Calculated properties

formula  case  functional  remark  result
β-Ga2O3  Se substituting for O, charge +1, spin 1/2, on the O site with 3 Ga at a mean 1.91 Å, about C1 symmetry, nucleus: O with 3 Ga at 1.85 to 1.93 Å, 3.26 Å from the atom with the most spin  r²SCAN on HSE06 geometries  this charge is never the stable one  CQ(¹⁷O) 6.70 MHz; ∫(ρ↑ − ρ↓) dV over the atom's Voronoi cell 0.038 electrons
adsorbed SiH3SiH2SiH2 on the Si-terminated (10-12) surface of NbSi2 at a preadsorbed Si coverage of 13.7 atoms nm⁻²  1.53 nm² cell  RPBE//rev-vdW-DF2  the same calculation in rev-vdW-DF2 missed its lab check on clean surfaces; an adsorbed state may be short-lived; the layer has a lower arrangement that the search missed  change in adsorbate binding energy from the clean surface (positive = weakened, negative = strengthened) 0.41 eV
H2O adsorbed on Ru(0001) precovered with 6.9 Cl per nm²  1.02 nm² cell  rev-vdW-DF2  this method missed its lab check on clean surfaces  adsorption energy, with more negative values meaning stronger binding -0.73 eV; change in adsorbate binding energy from the clean surface (positive = weakened, negative = strengthened) -0.12 eV
W(001)/Hf0.5Zr0.5O2 (orthorhombic)/W(001) + 6.0 O/nm²  O atom (bonded to 1 W at 1.94 Å and 2 Zr at 2.13 to 2.18 Å; 3.2 Å from the defect's centre; 2.0 Å into the orthorhombic Hf0.5Zr0.5O2 from the electrode's outer plane that the polarization points towards) at interstitial N (in the electrode's outer plane that the polarization points towards) in a stack  r²SCAN ΔSCF  atoms' shifts narrowly missed their lab check; one small model of the interface; the stack has a lower, rebuilt form; atoms move off their sites; the oxide's binding energies are probably too high  O 1s BE (vs. EF, calibrated to one measured line) 530.83 eV
amorphous InGaZnO4 (cooled at 270 K/ps)  Zn atom (bonded to 4 O; 3.59 Å from the defect) at an O vacancy (charge +2; the missing O was bonded to 1 In, 1 Ga and 1 Zn; nearest metals Zn at 1.9 Å, In at 2.2 Å, Zn at 2.5 Å, Ga at 3.1 Å and Zn at 3.4 Å)  LAK on r²SCAN geometries  such values missed their lab check; a learned potential made the glass; includes a lasting rearrangement of the glass  ⁶⁷Zn quadrupolar coupling constant C_Q -20.3 MHz
aqueous [Zr(C7H3NO4)(OH)2(H2O)2]  pentagonal bipyramidal, singlet, ligand bound by 2 carboxyl O and 1 ring N; ligand, in any protonation state: dipicolinate  ωB97M-V/SMD//B3LYP-D4 with 12 explicit outer waters  -  sum of IAO charges on the outer-shell water molecules 0.11 e
missing oxygen atom in amorphous In-Zn oxide with an In-to-Zn atomic ratio of 1:1  162-atom sample no. 3  r2SCAN meta-GGA  a learned potential made the glass; not checked against measurements; corrected for the glass's own relaxation  long-range diffusion barrier relative to the most stable site, q = +2 0.95 eV
gas-phase protolysis RuCp2 + CH3CH2OH → Ru(CH3CH2O)Cp + CpH  -  ωB97M-V//ωB97X-D3(BJ)  this method missed its lab check on activation energies; the saddle lies below the separated products  ΔH‡(298 K) relative to separated reactants on the singlet surface 204.8 kJ/mol